Task: estimate the ωB97X-D3(BJ) result for an intermediate of the gas-phase ligand exchange Sc(MeCp)3 + AlCl3 → Sc(MeCp)2Cl + Al(MeCp)Cl2 (singlet, with both the old and the new bonds).
Answer: relative entropy at 298 K and 1 bar (vs. separated reactants) -194.1 J/(mol K) and net charge of the first reactant fragment from Hirshfeld population analysis 0.20 e

Task: estimate the ωB97X-D3(BJ) result for the pre-reaction complex of the gas-phase protolysis MoBr4 + (CH3)2NNH2 → Mo(CH3N(CH3)NH)Br3 + HBr (triplet).
Answer: relative entropy at 298 K and 1 bar (vs. separated reactants) -178.0 J/(mol K), net charge of the first reactant fragment from Hirshfeld population analysis -0.47 e and α minus β electron population on the first reactant's atoms 1.96

Task: estimate the ωB97X-D3(BJ) result for the reactant complex of the gas-phase ligand exchange Ru(acac)2(CO)2 + AlCl3 → Ru(acac)Cl(CO)2 + Al(acac)Cl2 (singlet; acac: acetylacetonate).
Answer: relative entropy at 298 K and 1 bar (vs. separated reactants) -190.6 J/(mol K) and net charge of the first reactant fragment from Hirshfeld population analysis 0.36 e

Q: What does ωB97X-D3(BJ) give for the initial complex of Hf(CH3)Cl3 with Al(CH3)3 on the gas-phase ligand-exchange pathway to Hf(CH3)2Cl2 + Al(CH3)2Cl (singlet)?
A: The relative entropy at 298 K and 1 bar (vs. separated reactants) is -207.5 J/(mol K), the length of the additional Hf-Al bond between the two reactants is 2.63 angstrom, the Mayer bond order (MBO) of the additional Hf–Al bond linking the reactants is 0.28, the length of the additional Hf-C bond between the two reactants is 2.54 angstrom, the Mayer bond order (MBO) of the additional Hf–C bond linking the reactants is 0.44 and the length of the additional C-Al bond between the two reactants is 2.04 angstrom.

Q: What does ωB97X-D3(BJ) give for the product complex of the gas-phase silylation Al(CH3)2Cl + Si2Cl6 → Al(SiCl3)(CH3)2 + SiCl4 (singlet)?
A: The relative entropy at 298 K and 1 bar (vs. separated reactants) is -166.6 J/(mol K) and the net charge of the first reactant fragment from Hirshfeld population analysis is 0.03 e.

Task: estimate the ωB97X-D3(BJ) result for the pre-reaction complex of the gas-phase protolysis Si(OCH3)(OH)3 + H2O → Si(OH)4 + CH3OH (singlet).
Answer: relative entropy at 298 K and 1 bar (vs. separated reactants) -135.8 J/(mol K) and net charge of the first reactant fragment from Hirshfeld population analysis -0.03 e

Q: What does ωB97X-D3(BJ) give for the product complex for the gas-phase protonolysis reaction Ta(CH3O)4(OH) + H2O → Ta(CH3O)3(OH)2 + CH3OH (singlet)?
A: The relative entropy at 298 K and 1 bar (vs. separated reactants) is -149.3 J/(mol K) and the net charge of the first reactant fragment from Hirshfeld population analysis is 0.06 e.

Task: estimate the ωB97X-D3(BJ) result for the product complex for the gas-phase protonolysis reaction HfCl3F + HCl → HfCl4 + HF (singlet).
Answer: relative entropy at 298 K and 1 bar (vs. separated reactants) -125.8 J/(mol K) and net charge of the first reactant fragment from Hirshfeld population analysis -0.03 e

Task: estimate the ωB97X-D3(BJ) (ωB97X-V for some structures) result for the product complex of the gas-phase ligand exchange MoF5 + AlH(CH3)2 → MoHF4 + Al(CH3)2F (doublet).
Answer: relative entropy at 298 K and 1 bar (vs. separated reactants) -172.2 J/(mol K)

Task: estimate the ωB97X-D3(BJ) result for the reactant complex of the gas-phase oxidative addition PtCl2(CO) + HF → PtHCl2F(CO) (singlet).
Answer: relative entropy at 298 K and 1 bar (vs. separated reactants) -137.4 J/(mol K), length of the additional Cl-H bond between the two reactants 2.08 angstrom, Mayer bond order (MBO) of the additional Cl–H bond linking the reactants 0.15 and net charge of the first reactant fragment from Hirshfeld population analysis -0.09 e

Q: What does ωB97X-D3(BJ) give for the reactant complex of the gas-phase protolysis Co(acac)2 + (CH3)3CNH2 → Co((CH3)3CNH)(acac) + Hacac (quartet; Hacac: acetylacetone (enol), acac: acetylacetonate)?
A: The relative entropy at 298 K and 1 bar (vs. separated reactants) is -162.0 J/(mol K), the net charge of the first reactant fragment from Hirshfeld population analysis is -0.23 e and the α minus β electron population on the first reactant's atoms is 2.94.

Q: What does ωB97X-D3(BJ) give for the pre-reaction complex of the gas-phase protolysis Ti(CH3)Cl3 + (CH3)2NNH2 → Ti(CH3N(CH3)NH)(CH3)Cl2 + HCl (singlet)?
A: The relative entropy at 298 K and 1 bar (vs. separated reactants) is -190.1 J/(mol K) and the net charge of the first reactant fragment from Hirshfeld population analysis is -0.41 e.

Task: estimate the ωB97X-D3(BJ) result for the reactant complex of the gas-phase oxidative addition Cu(acac) + CH3OH → CuH(CH3O)(acac) (singlet; acac: acetylacetonate).
Answer: relative entropy at 298 K and 1 bar (vs. separated reactants) -141.5 J/(mol K) and net charge of the first reactant fragment from Hirshfeld population analysis -0.14 e

Q: What does ωB97X-D3(BJ) give for an intermediate of the gas-phase ligand exchange Ni(acac)2 + AlH(CH3)2 → NiH(acac) + Al(acac)(CH3)2 (triplet, with both the old and the new bonds; acac: acetylacetonate) (remark: a ground state's spin is unsure)?
A: The relative entropy at 298 K and 1 bar (vs. separated reactants) is -189.6 J/(mol K).

Task: estimate the ωB97X-D3(BJ) result for the encounter complex of RhCl(PF3) and CH3OH en route to the oxidative-addition product RhH(CH3O)Cl(PF3) in the gas phase (triplet).
Answer: relative entropy at 298 K and 1 bar (vs. separated reactants) -136.3 J/(mol K), net charge of the first reactant fragment from Hirshfeld population analysis -0.10 e and α minus β electron population on the first reactant's atoms 1.93

Task: estimate the ωB97X-D3(BJ) result for an intermediate of the gas-phase ligand exchange PtH(MeCp)(CH3)2 + AlH3 → PtH2(MeCp)(CH3) + AlH2(CH3) (singlet, with both the old and the new bonds).
Answer: relative entropy at 298 K and 1 bar (vs. separated reactants) -160.4 J/(mol K), length of the additional Pt-Al bond between the two reactants 2.48 angstrom, Mayer bond order (MBO) of the additional Pt–Al bond linking the reactants 0.46, length of the additional H-Al bond between the two reactants 1.98 angstrom, Mayer bond order (MBO) of the additional H–Al bond linking the reactants 0.15 and net charge of the first reactant fragment from Hirshfeld population analysis 0.14 e

Q: What does ωB97X-D3(BJ) give for the initial complex of Nb(CH3)3F2 with Al(CH3)3 on the gas-phase ligand-exchange pathway to Nb(CH3)4F + Al(CH3)2F (singlet)?
A: The relative entropy at 298 K and 1 bar (vs. separated reactants) is -164.0 J/(mol K) and the net charge of the first reactant fragment from Hirshfeld population analysis is 0.27 e.

Q: What does ωB97X-D3(BJ) give for the initial complex of CuI with TiCl4 on the gas-phase ligand-exchange pathway to CuCl + TiCl3I (singlet)?
A: The relative entropy at 298 K and 1 bar (vs. separated reactants) is -136.0 J/(mol K), the length of the additional Cu-Ti bond between the two reactants is 2.76 angstrom, the Mayer bond order (MBO) of the additional Cu–Ti bond linking the reactants is 0.19 and the net charge of the first reactant fragment from Hirshfeld population analysis is -0.09 e.

Task: estimate the ωB97X-D3(BJ) result for the reactant complex of the gas-phase ligand exchange Ni(dmap)2 + AlH3 → NiH(dmap) + AlH2(dmap) (singlet; dmap: 1-dimethylamino-2-propoxide) (remark: spin-contaminated).
Answer: relative entropy at 298 K and 1 bar (vs. separated reactants) -154.4 J/(mol K), length of the additional Ni-Al bond between the two reactants 2.76 angstrom, Mayer bond order (MBO) of the additional Ni–Al bond linking the reactants 0.15, net charge of the first reactant fragment from Hirshfeld population analysis 0.28 e and magnitude of the fragment spin population of reactant 1 0.01

Task: estimate the ωB97X-D3(BJ) result for the product complex of the gas-phase ligand exchange Pt(CH3)2(cod) + SiCl4 → Pt(CH3)(cod)Cl + SiCl3CH3 (singlet; cod: 1,5-cyclooctadiene).
Answer: relative entropy at 298 K and 1 bar (vs. separated reactants) -154.7 J/(mol K) and net charge of the first reactant fragment from Hirshfeld population analysis 0.27 e

Task: estimate the ωB97X-D3(BJ) result for an intermediate in the gas-phase ligand metathesis TaF5 + In(CH3)3 → Ta(CH3)F4 + In(CH3)2F (singlet, with both the old and the new bonds).
Answer: relative entropy at 298 K and 1 bar (vs. separated reactants) -182.9 J/(mol K) and net charge of the first reactant fragment from Hirshfeld population analysis -0.24 e

Task: estimate the ωB97X-D3(BJ) result for the pre-reaction complex of the gas-phase protolysis ZrF4 + H2O2 → Zr(OOH)F3 + HF (singlet).
Answer: relative entropy at 298 K and 1 bar (vs. separated reactants) -139.3 J/(mol K) and net charge of the first reactant fragment from Hirshfeld population analysis -0.17 e

Q: What does ωB97X-D3(BJ) give for an intermediate of the gas-phase ligand exchange Rh(hfac)(CO)2 + Si2H6 → RhH(CO)2 + CF3C(O)CHC(CF3)OSiH2SiH3 (singlet, whose only reacting bonds are the old Rh-O and the new Rh-H; hfac: hexafluoroacetylacetonate)?
A: The relative entropy at 298 K and 1 bar (vs. separated reactants) is -160.1 J/(mol K), the length of the additional Rh-Si bond between the two reactants is 2.34 angstrom, the Mayer bond order (MBO) of the additional Rh–Si bond linking the reactants is 0.89 and the net charge of the first reactant fragment from Hirshfeld population analysis is 0.14 e.

Q: What does ωB97X-D3(BJ) give for the product complex of the gas-phase ligand exchange Ti(N(CH3)2)3Cp + AlCl3 → Ti(N(CH3)2)3Cl + AlCpCl2 (singlet)?
A: The relative entropy at 298 K and 1 bar (vs. separated reactants) is -175.7 J/(mol K), the length of the additional Ti-Cl bond between the two reactants is 2.71 angstrom, the Mayer bond order (MBO) of the additional Ti–Cl bond linking the reactants is 0.40 and the net charge of the first reactant fragment from Hirshfeld population analysis is 0.08 e.